Simulation summary

HISS run on N vacancy in the interfacial region of pseudomorphic Al₀.₂₅Ga₀.₇₅N on GaN(0001), 6.2-Å depth in GaN relative to interface 2, (000-1) (N-polar) GaN face adjoining Al₀.₂₅Ga₀.₇₅N, bonded to 4 Ga atoms (remark: one site in one model; a metastable level in HSE06; the same calculation in HSE06 missed its lab check) finished: thermodynamic charge transition level ε(+3/+2) referenced to the GaN valence band maximum = 0.92 eV, thermodynamic charge transition level ε(+2/+1) referenced to the GaN valence band maximum = 0.86 eV
TASK run on vacant O site near the interface of SiO₂ on both polar faces of GaN, 4.4 Å inside the a-SiO₂ layer, measured from interface 1 with the Ga-face (0001) of GaN, site bonded to 2 Si atoms (remark: one site in one model; a metastable level in HSE06; a nearby site is lower; a lower state of another sort isn't counted; the same calculation in HSE06 missed its lab check) finished: thermodynamic charge transition level ε(+1/0) referenced to the GaN valence band maximum = 0.81 eV
TASK run on vacant N site near the interface of Si₃N₄ on both polar faces of GaN, 5.3 Å inside the a-Si₃N₄ layer, measured from interface 2 with the N-face (000-1) of GaN, site bonded to 3 Si atoms (remark: one site in one model; a metastable level in HSE06; includes a wider rearrangement of the stack; not converged with the cell's size; the same calculation in HSE06 missed its lab check) finished: thermodynamic charge transition level ε(+3/+2) referenced to the GaN valence band maximum = 1.69 eV
TASK run on an O vacancy near the interface of Al2O3 on GaN(0001), 2.7 Å into the amorphous Al2O3 from interface 1, the Ga face, (0001), of GaN against Al2O3, at a site bonded to 3 Al (remark: one site in one model; one charge is only metastable; includes a wider rearrangement of the stack; a nearby site is lower; a lower state of another sort isn't counted; not converged with the cell's size; a lower structure may be missing; the same calculation in HSE06 missed its lab check) finished: thermodynamic charge transition level ε(+2/0) referenced to the GaN valence band maximum = 3.13 eV